DFT results

formula & symmetry & case & experimental value & functional & remark & result \\
\hline
In2MoO6 & P42/mnm, No. 136 & - & - & r2SCAN meta-GGA & without LO-TO splitting & highest zone-center phonon frequency 811 cm⁻¹ \\
gold (Au) & Fm-3m, No. 225 & - & shear modulus 27 GPa (polycrystal, pure, annealed), Young's modulus 80 GPa (fcc, 293 K), C11 192.44 GPa (single crystal, 296.5 K), C12 163.1 GPa (single crystal, 300 K, adiabatic) & DFT (PBE) & - & density of states within about 0.2 eV of the Fermi level 0.292 states/eV per atom; mean Fermi velocity 13.30 10⁵ m/s; shear modulus (Hill average) 19.88 GPa; Young's modulus (Hill average) 56.94 GPa; elastic constant C11 155.3 GPa; elastic constant C12 132.3 GPa \\
Pb2TiSnO6 & P4mm, No. 99 & - & - & PBEsol+U & - & hole mass (harmonic mean over directions) 0.705 m_e \\
HfTa2NbO8 & Imm2 & -3% uniaxial strain along [010] & - & rev-vdW-DF2 & - & density of states within about 0.4 eV of the Fermi level 0.368 states/eV per atom \\
InAlAsSb & R3m, No. 160 & - & - & PBE+D3(BJ) & - & lowest optical phonon at the zone centre (negative if imaginary) 44.84 cm⁻¹ \\
YScO3 & P3m1 & - & - & DFT (PBE) & - & calculated smallest direct gap 4.064 eV \\
MnFeCo3Ni3 & P4mm, No. 99 & - & - & r2SCAN meta-GGA & - & net magnetic moment 1.66 μB per atom \\
MgSn3O4 & Pm & - & - & PW91 & doubtful: it includes the strain energy of another functional's geometry & formation energy -1.52 eV per atom \\